According to r2SCAN+rVV10, one Ag atom on free-standing monolayer h-BN with a 21.8° tilt boundary of pentagons and heptagons, with N-N bonds (where it lands from above, in a periodic sheet of 96 atoms) (remark: the cell has a second, opposite boundary) has a highest filled level relative to the vacuum (on the atom's side) of -4.58 eV and a lowest empty level relative to the vacuum (on the atom's side) of -3.33 eV.
According to r2SCAN+rVV10, the reaction O-H* + Hf(NEtMe)4 → O-Hf(NEtMe)3* + HNEtMe (first ligand exchange) on hydroxylated α-Al2O3(0001), with 5.1 terminal OH and 5.1 bridging OH per nm² (A = 1.37 nm² per surface cell) has a zero-point correction to the adsorption energy before reaction of 0.02 eV and a zero-point correction to the reaction energy (from the separated reactants to the separated products) of 0.05 eV.
According to transition-state theory with Eckart tunneling on PBE0-D3(BJ)//ωB97X-D3(BJ), the gas-phase abstraction CuI + H → Cu + HI (remark: not checked against measurements; in ωB97M-V at 300 °C it's limited by collisions, so only an upper bound; overstated, as the saddle lies below the reactants; the pair may be trapped as a complex) has a log10 of the rate constant in cm³ molecule⁻¹ s⁻¹ (100 °C, high-pressure limit) of -8.7, a log10 of the rate constant in cm³ molecule⁻¹ s⁻¹ (200 °C, high-pressure limit) of -8.6, a log10 of the rate constant in cm³ molecule⁻¹ s⁻¹ (300 °C, high-pressure limit) of -8.6 and a log10 of the rate constant in cm³ molecule⁻¹ s⁻¹ (400 °C, high-pressure limit) of -8.6.
At the r2SCAN level, (100) cleavage of IrAl in Pm-3m, No. 221 (cleaved between atomic layers 1.50 Å apart, one surface Al-terminated and the other Ir-terminated) shows a traction (at a rigid opening of 0.15 Å) of 21.1 GPa, a traction (at a rigid opening of 0.3 Å) of 31.1 GPa, a traction (at a rigid opening of 0.45 Å) of 36.0 GPa, a traction (at a rigid opening of 0.6 Å) of 37.3 GPa, a traction (at a rigid opening of 0.67 Å) of 37.4 GPa and a traction (at a rigid opening of 0.8 Å) of 36.9 GPa.
At the optB88-vdW//rev-vdW-DF2 level, the reaction Ta(N(CH3)2)5(g) + 2 SiH3CH3(g) → TaSi2(s) + 5 HCN(g) + 9/2 H2(g) + 7 CH4(g) (remark: this method missed its lab check, putting depositions too far uphill) shows an electronic reaction energy of 5.58 eV, a reaction free energy with each gas at 1 bar (200 °C) of -4.61 eV, a reaction free energy with each gas at 1 bar (300 °C) of -6.46 eV and a reaction free energy with each gas at 1 bar (400 °C) of -8.31 eV.
At the rev-vdW-DF2 level, Al(CH3CH(CH2)CH3)2 adsorbed on Al-terminated θ-CuAl2(001) (remark: this method missed its lab check) shows a formation energy (against Al(s), CH4(g) and H2(g)) of 4.29 eV.
At the r2SCAN+rVV10 level, the reaction O-H* + MoOF4 → O-MoOF3* + HF at a full inhibitor layer of bis(dimethylamino)dimethylsilane (bound by SiMe2(NMe2)2 + H* → SiC4H12N* + C2H7N; 2.1 per nm²) on amorphous SiO2 with 4.1 OH per 100 Å² of surface (A = 1.45 nm² per cell) (remark: one patch of a glass that a learned potential made; the slab has a lower form) shows a Bader charge of the reacting Mo atom at the transition state of 3.02 e and a Bader charge of the reacting F atom at the transition state of -0.75 e.
At the r2SCAN+rVV10 level, the reaction SiH3CH3(g) + H* → SiH2CH3* + H2(g) (exchange with a surface group; the two bonds swap partners) at a surface Ge atom next to Ge on H-terminated Si(001)-(2×1) (in-plane supercell area of 2.36 nm²) shows a zero-point correction to the activation barrier (from the adsorbed state) of -0.04 eV, a zero-point correction to the transition-state energy (relative to the separated reactants) of -0.01 eV, a zero-point correction to the adsorption energy before reaction of 0.03 eV and a zero-point correction to the reaction energy (from the separated reactants to the separated products) of -0.11 eV.
At the DD-PBE0 level, N on O's site in amorphous In-Ga-Zn oxide (In:Ga:Zn = 10:1:1) (at an O site originally bonded to Zn at 2.03 Å, In at 2.13 Å, In at 2.16 Å, In at 2.37 Å) (remark: a learned potential made the glass; not checked against measurements, and a related check on crystals missed; one site in one model; includes a lasting rearrangement of the glass) shows a transition level below conduction band (+1/-1) of 0.74 eV and a transition level above valence band (+1/-1) of 1.95 eV.
At the HISS level, regular Si–Si pair bond in the near-interface region of SiO2 on Si(001) (0.2 Å into the amorphous SiO2 from interface 2, total charge 0, reaction: Si-Si + H2 → Si-H + H-Si) (remark: one path at one site in one model; a route with other bond changes is lower; not checked against measurements) shows an energy of the transition state relative to the neutral site alone and H2 in the gas of 3.04 eV.
At the transition-state theory on HSE06-D3(BJ)//r2SCAN+rVV10 level, tetrakis(dimethylamido)hafnium adsorbed on a full inhibitor layer of (dimethylamino)trimethylsilane (bound by SiMe3(NMe2) + H* → SiC3H9* + C2H7N; 2.5 per nm²), less one molecule per cell, on amorphous HfO2 with 6.7 OH per nm² (1.19 nm² cell, gas at 10 Pa) (remark: not checked against measurements; one patch of a glass that a learned potential made; with estimated vibrations) shows a log10 of the equilibrium fractional coverage by the intact molecule, ignoring reactions (250 °C) of -4.1.
According to r2SCAN, a Ga atom (bonded to 4 O; 3.65 Å from the defect) at interstitial H (charge -1; as a hydroxyl; nearest metals Ga at 2.5 Å, Zn at 2.7 Å, In at 3.0 Å, In at 3.2 Å and Zn at 3.6 Å) in amorphous-phase InGaZnO4 (remark: not checked against measurements; a learned potential made the glass; metals trap two of the electrons, and in HSE06 such forms are almost never as stable as charge +1; includes a lasting rearrangement of the glass; without the cell's charged background, about 0.2 eV higher per unit of positive charge; with the core hole its sign may differ) has an initial-state Ga 1s binding-energy shift (relative to its element's mean in the defect-free film) of -0.16 eV and an initial-state Ga 1s binding-energy shift (relative to the same atom without the defect) of -0.06 eV.
According to ωB97M-V//PBE0-D3(BJ), the gas-phase reaction [ZnClBr]2 → 2 ZnClBr (remark: not checked against measurements) has a dissociation enthalpy at 298 K of 86.7 kJ/mol, a Gibbs energy of reaction at 298 K and 1 bar of 43 kJ/mol, a Gibbs energy of reaction at 500 K and 1 bar of 11 kJ/mol and a Gibbs energy of reaction at 700 K and 1 bar of -21 kJ/mol.
According to r2SCAN, a Ga substitutional in cubic diamond (C) (in the q = -1 charge state) has a displacement of Ga from the lattice site of 0.00 Å.
At the PBEsol level, the band of the Ge-H stretch of GeH bonded to Ge and two Si (2 modes per cell) at the reacting site before the step BH3(g) + H* → BH2* + H2(g) (at a surface Ge atom next to Ge) on H-terminated Si(001)-(2×1) (in-plane cell area of 2.4 nm²) shows a harmonic wavenumber (intensity-weighted mean) of 2013 cm-1.
At the r2SCAN on r2SCAN+rVV10 geometries level, a slab model of the tetragonal HfO2 (101) surface (P42/nmc, free-standing, 6 cation layers) (indexed on a 3.6 × 3.6 × 5.2 Å cell, bare, doped with 1 Ta for Hf and 1 N for O per 45 Å² cell, dopants in the second cation layer) (remark: the same calculation in r2SCAN+rVV10 missed its lab check; includes the doped film's leaving its phase; the doped film is only metastable with the dopants in the middle) shows a segregation energy from the film's middle (negative if favorable) of -1.16 eV per Ta.
According to HSE06 ΔSCF on r2SCAN geometries, F at an interstitial site in monoclinic ZrO2 (charge -1, atom: Zr with 7 O at 2.07 to 2.36 Å and 1 F at 2.44 Å, 2.4 Å from the defect) (remark: such values missed their lab check, which had only other elements) has a core-level Zr 3d binding-energy shift (relative to the perfect crystal) of 0.12 eV.
At the PBE0-D3(BJ)//ωB97X-D3(BJ) level, the gas-phase dissociative electron attachment e⁻ + PCl2(NEtMe) → PCl2 + NEtMe⁻ (remark: not checked against measurements) shows a thermochemical threshold energy at 0 K of 2.44 eV.
At the ωB97X-D3(BJ) level, gaseous Ru(CO)4(OH2) (name: aquatetracarbonylruthenium) shows a Hirshfeld charge on the Ru atom of 0.19 e, a least positive Hirshfeld charge on one carbonyl ligand of -0.14 e, a most positive Hirshfeld charge on one carbonyl ligand of -0.05 e and a Hirshfeld charge on the aqua ligand of 0.22 e.
According to r2SCAN-D4//ωB97X-D3(BJ), the gas-phase dissociative electron attachment e⁻ + GaMe(CF3) → Ga(CF3)⁻ + CH3 (remark: not checked against measurements) has a thermochemical threshold energy at 0 K of 0.59 eV.
At the r2SCAN ΔSCF level, an O atom (bonded to 2 Hf at 1.98 to 2.04 Å and 1 Ti at 2.22 Å; 2.2 Å into the amorphous HfO2 from the electrode's outer plane) in a stack of TiN(001)/amorphous HfO2/TiN(001) (remark: atoms' shifts narrowly missed their lab check; one small model of the interface; the stack has a lower, rebuilt form; the oxide's binding energies are probably too high) shows a core-level O 1s binding energy (from the Fermi level, calibrated to one measured line) of 531.03 eV.
At the PBEsol level, polar orthorhombic Hf0.5Zr0.5O2 (space group 29) with a cation-site Ce fraction of 3.12% (at zero stress, single quasirandom Zr16Hf15CeO64 supercell without domain walls, tensor axes: 1 long axis, 3 along P (P = 0 in fluorite)) (remark: not checked against measurements) shows an elastic constant C11 of 372 GPa, an elastic constant C22 of 384 GPa, an elastic constant C33 of 372 GPa, an elastic constant C23 of 129 GPa, an elastic constant C13 of 116 GPa and an elastic constant C12 of 149 GPa.
At the PBEsol level, HfO2 in the polar orthorhombic Pca2_1 structure with Sc replacing 6.25% of the cations and O vacancies on 1.56% (compensating) and 3.12% (uncompensated) of the O sites (fully relaxed, one Hf30Sc2O61 SQS, uniform switching through the tetragonal P4_2/nmc structure) (remark: not checked against measurements) shows a switching barrier of 62.2 meV per formula unit, an energy of the reversed state relative to the start, with the dopants left in place of 13.8 meV per formula unit and a spontaneous polarization (half the charge switched along c) of 50.6 μC/cm².
According to r2SCAN, an O atom (bonded to 1 In, 1 Ga and 2 Zn; 3.56 Å from the defect) at interstitial H (charge +1; as a hydroxyl; nearest metals Ga at 2.4 Å, Zn at 2.8 Å, In at 2.8 Å, In at 3.4 Å and In at 3.5 Å) in amorphous In-Ga-Zn oxide (In:Ga:Zn = 2:3:1) (remark: such values missed their lab check; a learned potential made the glass) has a quadrupole coupling C_Q of ¹⁷O of -4.23 MHz and a field-gradient asymmetry η of 0.22.